DFT results

HSE06 (partly with r2SCAN force constants) + T-matrix and Boltzmann transport run on 4H-SiC [P63mc], Ca on Si's site, 4H polytype, quasi-cubic (k) Si site, charge -2, no free-carrier scattering, 1e20 defects/cm³, averaged over directions (remark: the same calculation in r2SCAN missed its lab check on dopants that give free carriers; the defect's scattering is probably a little low; from a small supercell, whose images affect the defect strongly) finished: lattice thermal conductivity at room temperature with defect scattering from force-constant changes only = 204 W/mK